monoclinic Pb5Se4Te (space group C2/m, No. 12) was studied in DFT-PBE (remark: doubtful), where its hole effective mass mh* harmonically averaged over directions equals 0.101 mₑ.
Sr4Al3GaSi4H4 (space group P3m1) was studied in DFT-r2SCAN, where its hole effective mass mh* harmonically averaged over directions equals 0.944 mₑ and its enthalpy of mixing ΔH_mix from the P3m1 end members SrAlSiH and SrGaSiH equals 1.473 meV/atom.
Within r2SCAN+D3(BJ), a nanosheet of monoclinic HfZrS4 (space group C2/m, No. 12) (2 layers) is found to have a hole effective mass mh* harmonically averaged over directions of 0.280 mₑ.
monoclinic As2SeS2 (space group Cm, No. 8) was studied in PBE+D3(BJ), where its hole effective mass mh* harmonically averaged over directions equals 0.273 mₑ, its maximum phonon frequency at Γ (simulation cell) equals 327.1 cm⁻¹ and its enthalpy of mixing ΔH_mix from the C2/m end members As2Se3 and As2S3 equals 8.491 meV/atom.
rhombohedral GaVC2 (space group R3m, No. 160) was studied in DFT (LDA), where its hole effective mass mh* harmonically averaged over directions equals 0.810 mₑ.
Within DFT-PBEsol, cubic MoW3O12 (space group Im-3m, No. 229) (remark: doubtful: the gap is so narrow that the bands may be inverted) is found to have a hole effective mass mh* harmonically averaged over directions of 1.779 mₑ.
Within DFT (LDA), cubic YBi3Cl12 (space group Im-3m, No. 229) is found to have a hole effective mass mh* harmonically averaged over directions of 0.230 mₑ, a GH of 14.80 GPa, a Young's modulus (Voigt–Reuss–Hill average) of 39.45 GPa, a maximum phonon frequency at Γ (simulation cell) of 326.3 cm⁻¹ and a Voigt-Reuss-Hill Poisson ratio ν_VRH of 0.333.
Within LDA+U, orthorhombic AsPV2O8 (space group Amm2, No. 38) (remark: doubtful) is found to have a hole effective mass mh* harmonically averaged over directions of 2.885 mₑ.
Within PBEsol+D3(BJ), a nanosheet of beta-tellurium(IV) oxide (1 layer) is found to have a hole effective mass mh* harmonically averaged over directions of 0.675 mₑ.
monoclinic Ta3NbN4 (space group C2, No. 5) was studied in DFT-PBE, where its hole effective mass mh* harmonically averaged over directions equals 0.176 mₑ, its GH equals 247.4 GPa, its Young's modulus (Voigt–Reuss–Hill average) equals 593.8 GPa, its maximum phonon frequency at Γ (simulation cell) equals 583.8 cm⁻¹, its enthalpy of mixing ΔH_mix from the I41md end members NbN and TaN equals -2.887 meV/atom and its Voigt-Reuss-Hill Poisson ratio ν_VRH equals 0.200.
Within DFT-r2SCAN, Lu2AlGaO6 (space group R3) is found to have a hole effective mass mh* harmonically averaged over directions of 2.241 mₑ, a GH of 89.74 GPa, a Young's modulus (Voigt–Reuss–Hill average) of 227.8 GPa, a maximum phonon frequency at Γ (simulation cell) of 716.6 cm⁻¹, an enthalpy of mixing ΔH_mix from the R3c end members LuAlO3 and LuGaO3 of 8.417 meV/atom and a Voigt-Reuss-Hill Poisson ratio ν_VRH of 0.269.
Within DFT-r2SCAN, a nanosheet of 2H-WSSe (3 layers) is found to have a hole effective mass mh* harmonically averaged over directions of 1.109 mₑ.